Simulation summary

Sn2Ge2SeTe3 in Pm, +1.6% uniaxial strain along [010] | rev-vdW-DF2 | strain energy per atom: 0.884 meV per atom | σ (uniaxial, tension positive): 0.626 GPa
HfGeSeTe<sub>3</sub> in Cmc2<sub>1</sub>, No. 36 | DFT-LDA (remark: doubtful: it includes the strain energy of another functional's geometry) | formation energy per atom: -0.5 eV per atom
Zr<sub>3</sub>TiO<sub>8</sub> in Cmmm, No. 65 | WC | V/N: 12 Å³ per atom
Sr<sub>2</sub>Al<sub>2</sub>Te<sub>5</sub> in P-3m1, No. 164 | rev-vdW-DF2 | V/N: 35 Å³ per atom